Computed values

| Formula | Symmetry | Case | Functional | Remark | Result | observed |
|---|---|---|---|---|---|---|
| PdNiSi₂ | Pmm2 | - | DFT-PBEsol | - | lowest optical-branch frequency at the BZ center (negative for an imaginary mode) 151.4 cm⁻¹; electron-phonon mass enhancement parameter λ 0.322; electron mean free path (EMFP) at room temperature 11.32 nm | - |
| Pb6CdSe7 | I4/mmm | - | r2SCAN-L | - | directional harmonic mean hole mass ⟨1/mh*⟩⁻¹ 0.240 m_e | - |
| perovskite SrFeO₃ | - | -3% equibiaxial strain in (110) | DFT-r2SCAN | - | volumetric mass density 5.932 g/cc; average nearest-neighbor distance 2.028 Å; smallest first-neighbour distance of oxygen 1.856 Å; distance from O to its farthest first-shell neighbor 1.901 Å; lattice strain perpendicular to the (110) planes 1.590 % | unstrained SrFeO3 (perovskite, Pm-3m): density 5.488 g/cm³ (from unit-cell volume) |
| Cs₂ZnGeTe₄ | I4̄2m | - | vdW-DF-C09 | - | average electron effective mass 0.33 m_e | - |
| Nb₂Mo₃ | R3̄m | 2 GPa | PET-OMAD-S (machine-learned potential) | without LO-TO splitting | ω_max(Γ) 241 cm⁻¹ | - |
| Cd₄HgZnS₆ | P3m1 | - | DFT-HSE06 | - | theoretical Eg 1.7 eV | - |
| Cd3Zn2STe4 | R3m | - | Stillinger-Weber (force field) | - | bulk elastic modulus 50 GPa | - |
| Y3Ga2InN6 | C2/m | - | DFT-HSE06 | - | theoretical min. direct gap 1.454 eV; directional harmonic mean hole mass ⟨1/mh*⟩⁻¹ 0.547 m_e | - |